Calculated properties

In₃GaTe₂Se₂ (space group F222, orthorhombic)
functional: PET-MAD-S 1.6 (machine-learned potential)
lowest optical phonon at the zone centre (negative if imaginary): -53.44 cm⁻¹

NiFe (space group R-3m, rhombohedral), -1.6% (0001) biaxial strain
functional: PBE
density of states within about 0.2 eV of the Fermi level: 0.877 states/eV per atom
mean Fermi velocity: 3.531 10⁵ m/s
spin polarisation near the Fermi level: -53.67 %
largest spin moment on one atom: 2.465 μB
mean in-plane stress, positive in tension: -6.274 GPa
measured: unstrained Fe0.5Ni0.5 (alloy, Fm-3m): ordered moment 2.54 μB (single crystal, for Fe, 300 K, disordered, neutron scattering)

orthorhombic lead chloride, (010) plane strained biaxially by +3.6%, remaining dimensions unchanged
functional: rSCAN
mean electron effective mass: 1.15 electron masses

ordered Sc₀.₅Al₀.₅N (space group P3m1, trigonal)
functional: LDA
calculated smallest direct gap: 3.172 eV